Computed values

We ran r2SCAN+rVV10 on dicobalt hexacarbonyl tert-butylacetylene adsorbed on Si(111), with one CH3 on each top Si atom (coverage 0.87 × 10¹⁴ cm⁻², molecular state) and found that its shortest nonbonded H···H distance between adsorbate and surface is 2.10 Å and its largest change in Co–Co bond distance upon adsorption is 0.012 Å.